Calculations on the silicon nitride wet-etch step in which aqueous F⁻ with NH4⁺ breaks the Si-N bond of the model cluster Si(NHSiH3)(NH2)2-NH2 (3 extra explicit H2O, [preassociated etchant] = 1 M, associative alternative to the lowest-energy path found) with ωB97M-V/C-PCM//B3LYP-D4 (remark: this method missed its lab check; ωB97M-V's Si-N barriers are far below those from measured etch rates) yield an effective activation Gibbs energy at 25 °C (maximum rise above the lowest preceding minimum, reactants included) of 45.1 kJ/mol.

Calculations on Re_4 on clean β-Si3N4(0001) (lowest-energy 3D or upright configuration) with r2SCAN+rVV10 (remark: the surface is metastable, as it has a lower form) yield a minimum Re–Re distance within the cluster of 2.36 Å, a shortest bond length to surface N of 1.97 Å, a net Bader charge of the cluster of 1.13 e, a net Hirshfeld spin moment of the cluster of 1.9 μB and a cluster–substrate binding energy excluding the relaxation of the detached cluster (positive = bound) of 14.75 eV.

Calculations on a shorted capacitor of polar (Pca21) Hf0.5Zr0.5O2 (111) between Rh(111) electrodes (6 cation planes thick, ordered alloy, fcc Rh strained to fit the film, abrupt single-domain model, polarization counted from cubic fluorite, with 1/2 O removed for each outermost cation at its top interface, polarized toward the top interface, planes counted from the interface that the polarization points away from) with r2SCAN+rVV10 (remark: not checked against measurements) yield an average atoms-in-molecules (AIM) charge per cation in cation layer 1 of 2.59 e, an average atoms-in-molecules (AIM) charge per cation in cation layer 2 of 2.67 e, an average atoms-in-molecules (AIM) charge per cation in cation layer 3 of 2.67 e, an average atoms-in-molecules (AIM) charge per cation in cation layer 4 of 2.67 e, an average atoms-in-molecules (AIM) charge per cation in cation layer 5 of 2.67 e and an average atoms-in-molecules (AIM) charge per cation in cation layer 6 of 2.36 e.

Calculations on the gas-phase reaction RuCl2(CO)3 + HI → RuClI(CO)3 + HCl with ωB97X-D3(BJ) yield a ΔS‡(298 K, 1 bar) relative to separated reactants on the singlet surface of -152.3 J/(mol K) and a ΔZPVE from the separated reactants to the singlet TS of 1.4 kJ/mol.

Calculations on Mg incorporated on the Ti sublattice paired with an O vacancy defect in tetragonal strontium titanate (space group #140) (charge +1, spin 1/2, on the O site with 4 Sr and 2 Ti at a mean 2.49 Å, about C1 symmetry, nucleus: Sr with 12 O at 2.63 to 2.93 Å, 2.89 Å from the atom with the most spin) with PBEsol on HSE06 geometries (remark: this charge is never the stable one; some of the distortion may be the host's own) yield a spin density integrated over the atom's Voronoi cell of -0.003 electrons.

Calculations on Pd on Mo's site in amorphous Mo2C (mean over sites) with PBEsol on r2SCAN geometries (remark: not checked against measurements; a learned potential made the glass; sites were chosen for an easy hop of the host's atom) yield a dopant–vacancy pair binding energy, adjacent Mo vacancy, positive if attractive of 0.45 eV.

With HISS, we obtain for the oxygen vacancy with an added hydrogen atom near the interface of monoclinic HfO2(001) deposited on amorphous SiO2 (defect depth 0.2 Å from interface 1, host m-HfO2) (remark: one site in one model; shallow levels aren't counted; the passivant doesn't stay bonded at the defect; the defect moves or rebonds away from this site; includes a wider rearrangement of the stack; its depth differs with its charge) a preferred charge state with E_F at the top of the valence band of monoclinic HfO2 of 3 e and a stable q for E_F = CBM of monoclinic HfO2 of -1 e.

Calculations on a Ga atom (bonded to 4 O; 3.44 Å from the defect) at an O vacancy holding one H (charge -1; as H on metal; the missing O was bonded to 3 Ga; nearest metals Ga at 1.5 Å, Ga at 1.8 Å, Ga at 2.2 Å, Ga at 3.3 Å and Ga at 3.4 Å) in Ga2O3 (amorphous) with DFT (r2SCAN) (remark: such values missed their lab check; a learned potential made the glass; metals trap two of the electrons; the sign means little, as η is near 1) yield a NQCC C_Q for Ga-71 of -18.5 MHz and a quadrupolar asymmetry parameter η_Q of 0.94.

Calculations on the surface reaction Si2H6(a) → 2 SiH3(a) on Si-terminated Mo3Si (110) precovered with 8.9 Si per square nanometre (1.35 nm² of surface per periodic cell) with r2SCAN+rVV10//rev-vdW-DF2 (remark: the same calculation in rev-vdW-DF2 missed its lab check on clean surfaces' barriers) yield an activation energy from the adsorbed reactant of 0.67 eV, a reverse barrier height, E_b,rev, from products at infinite separation on the surface of 2.11 eV and an apparent activation barrier, referenced to the gas-phase reactant of 0.25 eV.

With ωB97M-V//r2SCAN+rVV10, we obtain for the reaction O-H* + SiH2(NHtBu)2 → O-SiH2(NHtBu)* + tBuNH2 (first ligand exchange) on amorphous SiO2 with a surface OH concentration of 4.1 per nm² (cell cross-section 1.45 nm² parallel to the surface) (remark: r2SCAN+rVV10 missed its lab check on barriers; one patch of a glass that a learned potential made) an activation energy (largest minimum-to-saddle rise) of 0.44 eV and a reverse activation barrier, largest minimum-to-saddle rise of 0.68 eV.

Calculations on the gas-phase reaction TiHBr3 + H2 → TiH2Br2 + HBr with ωB97M-V//ωB97X-D3(BJ) (remark: this method missed its lab check on transition metals' reaction enthalpies) yield a ΔH of reaction at 298 K of 175.5 kJ/mol, a reaction Gibbs energy Δ_rG at 100 °C and 1 bar of 162.6 kJ/mol, a reaction Gibbs energy Δ_rG at 200 °C and 1 bar of 158.8 kJ/mol, a reaction Gibbs energy Δ_rG at 300 °C and 1 bar of 155.1 kJ/mol and a reaction Gibbs energy Δ_rG at 400 °C and 1 bar of 151.3 kJ/mol.

Calculations on gaseous MoCl2(NCMe) (name: (acetonitrile)dichloromolybdenum) with binary-encounter-Bethe (BEB) theory on G0W0 levels//ωB97X-D3(BJ) (remark: not checked against measurements) yield a total electron-impact ionization cross section Q_ion(70 eV) of 18.7 Å², a total electron-impact ionization cross section Q_ion(100 eV) of 18.1 Å², a total electron-impact ionization cross section Q_ion(200 eV) of 14.3 Å², a total electron-impact ionization cross section Q_ion(500 eV) of 8.35 Å² and a total electron-impact ionization cross section Q_ion(1000 eV) of 5.05 Å².